According to r²SCAN, Ga7Zn in No. 225 has a bulk modulus of 60 GPa.
At the r²SCAN level, PtIr5La8 in No. 82 shows a bulk modulus of 70 GPa.
At the r2SCAN+U level, FeCoSr4O8 in No. 65 shows a bulk modulus of 121 GPa.
At the r²SCAN level, WVTa2 in No. 225 shows a bulk modulus of 203 GPa.
At the r²SCAN level, L21 InCu2Tb shows a bulk modulus of 96 GPa.
According to r²SCAN, Ni2TbSi2 in No. 139 has a bulk modulus of 147 GPa.
According to r²SCAN, Ga2AuIrCa in No. 129 has a bulk modulus of 106 GPa.
At the r2SCAN+rVV10 level, InAu2Te3 in No. 9 shows a bulk modulus of 56 GPa.
According to r²SCAN, TaNbMnRu in P4mm has a bulk modulus of 253 GPa.
According to r2SCAN+rVV10, La2YZrAs4 in P2/m has a bulk modulus of 88 GPa.
At the r2SCAN+rVV10 level, vacancy-ordered double perovskite rubidium hexachlorotitanate in No. 225 shows a bulk modulus of 19 GPa.
At the r²SCAN level, GaZn2Mg in No. 63 shows a bulk modulus of 72 GPa.
At the r²SCAN level, Cu4MgSc5 in No. 123 shows a bulk modulus of 78 GPa.
According to r²SCAN, Hf2Ti2Al3 in P6/mmm has a bulk modulus of 123 GPa.
According to r²SCAN, Zn4PtRh in No. 12 has a bulk modulus of 159 GPa.
At the r2SCAN+rVV10 level, AuGeTe2 in No. 25 shows a bulk modulus of 68 GPa.